{"compound": "NaAg₃Li₄S₄", "space_group": "#215", "method": "DFT-r2SCAN", "remark": "doubtful: it includes the strain energy of another functional's geometry", "E_form [eV atom⁻¹]": -0.9}
{"compound": "YPbAsI2", "space_group": "P-6m2", "method": "r2SCAN+rVV10", "E_form [eV atom⁻¹]": -0.7}